First-principles data

GGA-PBE predicts that ordered HgSe0.25Te0.75 [R3m, #160] (uniaxial strain ∥ [0001]: +1%) has an a-axis lattice constant of 4.635 angstrom, a c-axis lattice parameter of 45.91 angstrom, a calculated density of 7.372 g/cc, an avg. NN distance rNN of 2.823 angstrom, a shortest Te–neighbor distance in the first coordination shell of 2.870 angstrom and a distance from Te to its farthest first-shell neighbor of 2.904 angstrom.
r²SCAN gives D022 NbAl3 (remark: without LO-TO splitting) a highest-frequency Γ mode without LO–TO splitting of 368 1/cm.
GGA-PBE predicts that Sr2HfTiO6 [Pmm2, #25] has an E_f of -3.20 eV per atom.
PET-MAD-S 1.6 (machine-learned potential) predicts that K2PdC2 [P-3m1] (+1.2% uniaxial strain along [0001]) has an E(ε) − E(0) of 2.393 meV per atom and a uniaxial stress σ (positive in tension) of 2.714 GPa.